## MgMn6O12 (space group #9)
r2SCANh results
band gap by r2SCANh: 2.32 eV

## A-site-ordered perovskite LaCu3Cr4O12
r2SCANh results
band gap by r2SCANh: 1.24 eV
excess of the least direct gap over the band gap by r2SCANh: 0.15 eV